{"formula": "Ru (0001), bare", "case": "RuO4 adsorbed on a full inhibitor layer of 1,2,4-triazole (bound by triazole → C2H3N3*; 3.8 per nm²), 1.57 nm² periodic slab, gas held at 10 Pa", "xc": "transition-state theory on optB88-vdW//r2SCAN+rVV10", "remark": "not checked against measurements; with estimated vibrations", "log10 of the equilibrium fractional coverage by the intact molecule at 250 °C, ignoring reactions": 0.0}
{"formula": "SiOCH, modeled as methylated amorphous SiO2 with 2.8 Si-CH3 and 1.4 OH per nm²", "case": "bis(ethylcyclopentadienyl)ruthenium adsorbed on a full inhibitor layer of (dimethylamino)dimethyl(octyl)silane (bound by SiMe2(nOct)(NMe2) + H* → SiC10H23* + C2H7N; 0.7 per nm²), 1.45 nm² periodic slab, gas held at 10 Pa", "xc": "transition-state theory on optB88-vdW//r2SCAN+rVV10", "remark": "not checked against measurements; one patch of a glass that a learned potential made; the slab may have a lower form; with estimated vibrations", "log10 of the equilibrium fractional coverage by the intact molecule at 250 °C, ignoring reactions": -6.3}
{"formula": "β-phase Si3N4(0001) covered by 6.0 OH and 6.0 NH per nm²", "case": "tetrakis(dimethylamido)molybdenum adsorbed, 1.50 nm² periodic slab, gas held at 10 Pa", "xc": "transition-state theory on r2SCAN+rVV10", "remark": "not checked against measurements; the slab has a lower form", "log10 of the equilibrium fractional coverage by the intact molecule at 250 °C, ignoring reactions": -5.7}
{"formula": "W (110), bare", "case": "HfCl4 adsorbed on a full inhibitor layer of CF3COOH (bound by CF3COOH → C2OF3* + O* + ½ H2; 3.4 per nm²), 1.48 nm² periodic slab, gas held at 10 Pa", "xc": "transition-state theory on rev-vdW-DF2//r2SCAN+rVV10", "remark": "not checked against measurements; with estimated vibrations", "log10 of the equilibrium fractional coverage by the intact molecule at 250 °C, ignoring reactions": -5.9}